Simulation summary

crystal, symmetry, system, method, remark, result
reaction CH3* → CH2* + H* on Al-terminated Al3Ta(110) precovered with 8.6 CH3 per nm², -, 1.4 nm² cell, harmonic transition-state theory on rev-vdW-DF2, "this method missed its lab check on clean surfaces' barriers; the layer has a lower arrangement that the search missed; the layer rearranges into a higher form than its reference, and a lower one may exist; a lower path, on which other bonds change too, may exist; the barrier may be too low, as DFT didn't follow the whole path", log10 of the forward rate constant in s⁻¹ at 200 °C 5.6; log10 of the forward rate constant in s⁻¹ at 300 °C 6.9; log10 of the forward rate constant in s⁻¹ at 400 °C 7.8
β-Si3N4(0001) with NH2 and NH coverages of 6.0 and 6.0 nm⁻², -, "etch step (*N)2(*NH)Si(OCH3) + HF(g) → (*N)2(*NH)SiF + CH3OH(g) (HF replacing OCH3), 1.50 nm² cell", transition-state theory on HSE06-D3(BJ)//r2SCAN+rVV10, r2SCAN+rVV10 missed its lab check on barriers, log base 10 of the per-second reaction rate constant of the adsorbed species at 25 °C -24.7; log base 10 of the per-second reaction rate constant of the adsorbed species at 250 °C -9.0; log base 10 of the per-second reaction rate constant of the adsorbed species at 600 °C -0.7
an extra W atom in organosilicate glass (SiCOH) with CH2 as a quarter of its bridges, -, mean over cells' lowest sites, PBEsol on r2SCAN geometries, not checked against measurements; the glass is a bond-switching model, (2+/1+) CTL above the VBM 0.51 eV; (1+/0) CTL above the VBM 1.78 eV
ZrSiO4, I41/amd, "Al on Si's site next to N on O's site, charge +3, spin 1/2, about C1 symmetry, nucleus: O with 1 Si at 1.63 Å and 2 Zr at 2.12 to 2.34 Å, 2.86 Å from the atom with the most spin", hybrid DFT (HSE06), -, p contribution to the site's PAW-sphere spin magnetisation 0.007 electrons
monoclinic HfO2, -, "Si_Hf-W_Hf associate, charge +2, atom: O with 1 W at 1.87 Å and 2 Hf at 2.30 to 2.35 Å, 1.9 Å from the defect", PBEsol ΔSCF on r2SCAN geometries, such values missed their lab check, O 1s core-level shift relative to the same site in the perfect crystal 0.39 eV; O 1s BE shift referenced to the mean over O sites in the pristine host 0.63 eV
reaction TaH(Cp)* → TaH* + (Cp)* on N-terminated ε-TaN(10-11), -, -, optB88-vdW//rev-vdW-DF2, "the same calculation in rev-vdW-DF2 missed its lab check; a much lower path may exist; only an estimate, as no saddle converged", activation energy (E_a) relative to the adsorbed reactant state 2.12 eV
gas-phase ligand exchange Ni(tmeda)Cl2 + SiH2I2 → Ni(tmeda)ClI + SiH2ClI, -, tmeda: tetramethylethylenediamine, PW6B95-D3(BJ)//ωB97X-D3(BJ), not checked against measurements, 298 K activation enthalpy for the triplet channel measured from the separated-reactant asymptote 21.0 kJ/mol
"Mo_Ti in C49-TiSi2(021) (Si termination, site depth 1.3 Å)", -, axes a < c < b, rev-vdW-DF2, the real surface would probably be partly covered by its own adatoms, Mo height above the topmost atoms of the clean surface -1.43 angstrom; Mo displacement from the ideal lattice site 0.15 angstrom; distance from the molybdenum atom to its nearest silicon neighbor 2.49 angstrom; q_Bader(Mo) 0.22 e; maximum host-atom displacement Δr_max 0.14 angstrom